Computed values

single gas-phase pair of neutral S and Rb atoms, lowest electronic state found / scalar-relativistic r²SCAN / energy separation of the two lowest-lying electronic configurations found at an internuclear distance of 1 Å: 0.76 eV / energy separation of the two lowest-lying electronic configurations found at an internuclear distance of 1.1 Å: 0.22 eV / energy separation of the two lowest-lying electronic configurations found at an internuclear distance of 1.2 Å: 0.84 eV / energy separation of the two lowest-lying electronic configurations found at an internuclear distance of 2.4 Å: 0.47 eV
single gas-phase pair of neutral P and Tc atoms, lowest electronic state found / scalar-relativistic r²SCAN / energy separation of the two lowest-lying electronic configurations found at an internuclear distance of 1.5 Å: 0.36 eV / energy separation of the two lowest-lying electronic configurations found at an internuclear distance of 1.6 Å: 0.33 eV / energy separation of the two lowest-lying electronic configurations found at an internuclear distance of 1.8 Å: 0.02 eV / energy separation of the two lowest-lying electronic configurations found at an internuclear distance of 2 Å: 0.18 eV
single gas-phase pair of neutral Mn and Re atoms, lowest electronic state found / scalar-relativistic r²SCAN / energy separation of the two lowest-lying electronic configurations found at an internuclear distance of 1.5 Å: 0.07 eV / energy separation of the two lowest-lying electronic configurations found at an internuclear distance of 1.6 Å: 0.06 eV / energy separation of the two lowest-lying electronic configurations found at an internuclear distance of 1.8 Å: 0.28 eV / energy separation of the two lowest-lying electronic configurations found at an internuclear distance of 2 Å: 0.03 eV / energy separation of the two lowest-lying electronic configurations found at an internuclear distance of 2.2 Å: 0.18 eV
single gas-phase pair of neutral Al and Sb atoms, lowest electronic state found / scalar-relativistic r²SCAN / energy separation of the two lowest-lying electronic configurations found at an internuclear distance of 2.4 Å: 0.50 eV